1. amorphous ternary oxide containing indium and gallium in a mole ratio of 1 to 2, O atom (bonded to 2 In and 1 Ga at 1.80 to 2.29 Å), defect-free, quenched sample 6: r2SCAN with semicore states (remark: such values missed their lab check; a learned potential made the glass) quadrupole coupling C_Q of ¹⁷O -4.26 MHz
2. amorphous ternary oxide containing indium and gallium in a mole ratio of 2 to 1, O atom (bonded to 3 In and 1 Ga; 3.20 Å from the defect) at interstitial H (charge +1; as a hydroxyl; nearest metals Ga at 2.4 Å, In at 2.6 Å, Ga at 2.8 Å, Ga at 2.9 Å and In at 3.0 Å): LAK on r2SCAN geometries (remark: such values missed their lab check; a learned potential made the glass) quadrupole coupling C_Q of ¹⁷O 3.10 MHz